Calculated properties

With MACE-MPA-0+D3(BJ) (machine-learned potential), we obtain for a neutral cadmium vacancy (V$_{\mathrm{Cd}}$) in zincblende CdTe [F$\bar{4}$3m, No. 216] (32-atom cell, Cd-rich) a defect formation energy of 1.23 eV.

Calculations on a neutral zinc vacancy (V$_{\mathrm{Zn}}$) in InGaZnO$_4$ (indium gallium zinc oxide) [R3m, No. 160] (28-atom cell, from the pure elements) with PET-OMat-S (machine-learned potential) yield a defect formation energy of 5.76 eV.

Calculations on a neutral silicon-on-nickel antisite (Si$_{\mathrm{Ni}}$) in RuNiSi$_2$ (ruthenium nickel silicide) [P2$_1$, No. 4] (32-atom cell, from the pure elements) with MACE-MPA-0 (machine-learned potential) yield a defect formation energy of 2.13 eV.

With r2SCAN meta-GGA, we obtain for a neutral interstitial lithium atom (Li$_{\mathrm{i}}$) in SnC (tin carbide) [P6$_3$mc, No. 186] (48-atom cell, Sn-rich) (remark: doubtful) a defect formation energy of 1.14 eV.

With DFT-LDA, we obtain for a neutral O vacancy (site 7 of 8) in SiO2 [P1] (24-atom cell, Si-rich) (remark: doubtful: it includes the strain energy of another functional's geometry) a defect formation energy of 1.39 eV.

Calculations on a neutral aluminum vacancy (V$_{\mathrm{Al}}$) in CuAu-I Ga$_{0.5}$Al$_{0.5}$As (32-atom cell, from the pure elements) with PBE+D3(BJ) (remark: doubtful: it includes the strain energy of another functional's geometry) yield a defect formation energy of 3.65 eV.

Calculations on a neutral C vacancy in tetragonal LaC2 [I4/mmm] (24-atom cell, La-rich) with DFT (PBE) yield a defect formation energy of 0.89 eV.

With optB88-vdW, we obtain for a neutral Y vacancy in YSc2InN4 [R3m] (32-atom cell, from the pure elements) (remark: doubtful: it includes the strain energy of another functional's geometry) a defect formation energy of 8.34 eV.

Calculations on a neutral barium vacancy (V$_{\mathrm{Ba}}$) in BaCd$_2$P$_2$ (barium cadmium phosphide) [P$\bar{3}$m1, No. 164] (30-atom cell, from the pure elements) with DFT (PBE) (remark: doubtful) yield a defect formation energy of 4.48 eV.

With PET-OMat-S (machine-learned potential), we obtain for a neutral titanium vacancy (V$_{\mathrm{Ti}}$) in 1T-TiSe$_2$ (27-atom cell, Ti-rich) (remark: doubtful: it includes the strain energy of another functional's geometry) a defect formation energy of 5.06 eV.

With DFT (PBEsol), we obtain for neutral In on the Al site (site 2 of 4) in Al4GaInN6 [Cm, monoclinic] (36-atom supercell, elemental reference states) a defect formation energy of 3.40 eV.

Calculations on a neutral antimony vacancy (V$_{\mathrm{Sb}}$) (site 6 of 6) in GaAl$_5$Sb$_6$ (gallium aluminum antimonide) [Cm, No. 8] (36-atom cell, from the pure elements) with DFT (PBE) (remark: doubtful: it includes the strain energy of another functional's geometry) yield a defect formation energy of 2.95 eV.

Calculations on a neutral silicon vacancy (V$_{\mathrm{Si}}$) in FeB-type TiSi (32-atom cell, Si-rich) with PET-MAD-S 1.6 (machine-learned potential) yield a defect formation energy of 2.34 eV.

With revPBE, we obtain for a neutral oxygen vacancy (Vac$_{\mathrm{O}}$) (next to 1 Nb and 2 V) in NbVO$_5$ (niobium vanadium oxide) [P1, No. 1] (28-atom cell, from the pure elements) (remark: doubtful: it includes the strain energy of another functional's geometry) a defect formation energy of 2.23 eV.

With SevenNet-l3i5 (machine-learned potential), we obtain for a neutral nickel-on-cobalt antisite (Ni$_{\mathrm{Co}}$) (site 2 of 2) in Co$_3$NiSi$_8$ (cobalt nickel silicide) [Cmmm, No. 65] (24-atom cell, from the pure elements) a defect formation energy of 0.44 eV.

With MACE-MPA-0 (machine-learned potential), we obtain for a neutral tellurium vacancy (V$_{\mathrm{Te}}$) (site 4 of 4) in ordered MoS$_{0.5}$Se$_{0.5}$Te [P3m1, No. 156] (36-atom cell, from the pure elements) (remark: doubtful: it includes the strain energy of another functional's geometry) a defect formation energy of 1.68 eV.

With MACE-MPA-0 (machine-learned potential), we obtain for a neutral silicon vacancy (V$_{\mathrm{Si}}$) in ordered TiSi$_{0.5}$Ge$_{0.5}$ [P2/m, No. 10] (24-atom cell, from the pure elements) a defect formation energy of 1.65 eV.

With DFT (PBE), we obtain for a neutral nitrogen vacancy (V$_{\mathrm{N}}$) in ordered Sc$_{0.5}$Ga$_{0.5}$N [R$\bar{3}$m, No. 166] (28-atom cell, from the pure elements) (remark: doubtful: it includes the strain energy of another functional's geometry) a defect formation energy of 3.60 eV.

With DFT (PBEsol), we obtain for a neutral phosphorus vacancy (V$_{\mathrm{P}}$) (site 4 of 4) in InAl$_2$P$_3$ (indium aluminum phosphide) [Pmm2, No. 25] (24-atom cell, from the pure elements) (remark: doubtful: it includes the strain energy of another functional's geometry) a defect formation energy of 4.23 eV.

With DFT (PBE), we obtain for a neutral silicon vacancy (V$_{\mathrm{Si}}$) (site 2 of 8) in ordered Ge$_{0.2}$Si$_{0.8}$ [R3m, No. 160] (40-atom cell, Ge-rich) (remark: doubtful: it includes the strain energy of another functional's geometry) a defect formation energy of 2.84 eV.

Calculations on a neutral niobium vacancy (V$_{\mathrm{Nb}}$) in TiTaNbC$_3$ (titanium tantalum niobium carbide) [Cm, No. 8] (under +0.75% of biaxial strain in the (10-10) plane, 24-atom cell, from the pure elements) with r2SCAN meta-GGA yield a defect formation energy of 5.37 eV.

With SCAN, we obtain for a neutral Ni vacancy in NiSi2 [Fm-3m] (24-atom cell, Si-rich) (remark: doubtful: it includes the strain energy of another functional's geometry) a defect formation energy of 1.42 eV.

With DFT-LDA, we obtain for a neutral nitrogen vacancy (V$_{\mathrm{N}}$) (site 1 of 5) in ordered Hf$_{0.2}$Zr$_{0.6}$Ti$_{0.2}$N [R3m, No. 160] (40-atom cell, from the pure elements) (remark: doubtful) a defect formation energy of 3.88 eV.

With PBEsol+D3(BJ), we obtain for a neutral silicon-on-aluminum antisite (Si$_{\mathrm{Al}}$) in LaAlSi (lanthanum aluminum silicide) [I4$_1$md, No. 109] (30-atom cell, from the pure elements) (remark: doubtful: it includes the strain energy of another functional's geometry) a defect formation energy of 0.06 eV.